{"formula": "ScAlTeO6", "sg": "P321, #150", "xc": "Boltzmann equation in the hybrid HSE06", "share of the lattice thermal conductivity that is tunnelling between modes at 300 K by the Boltzmann equation in HSE06 [%]": 5.34, "ratio of the best direction's lattice thermal conductivity to the worst's at 300 K by the Boltzmann equation in HSE06": 1.07, "lattice thermal conductivity in its worst direction at 300 K by the Boltzmann equation in HSE06 [W/(m K)]": 10.07, "mean width of the phonons, as a share of their frequency, at 300 K by the Boltzmann equation in HSE06 [%]": 1.06, "mean lattice thermal conductivity in HSE06 at 300 K [W/(m K)]": 10.3}
{"formula": "ZnNi9Si2AsO16", "sg": "R-3m", "case": "double counting: following, bands: r2scan, kelvin: 600, wavelength: 5000", "xc": "r2SCAN+DMFT at 600 K with no U on the anions, paramagnetic, from the conductivity under 0.5 eV", "plasma energy of the conductivity under 0.5 eV by DMFT [eV]": 1.30}
{"formula": "HgNb2O6", "sg": "Pbcn, #60", "xc": "DFT-r2SCAN", "formation energy [eV per atom]": -2.35}
{"formula": "Zn2Sn2SbAs3", "sg": "C2, #5", "xc": "r2SCAN+rVV10", "volume [Å³ per atom]": 26.4}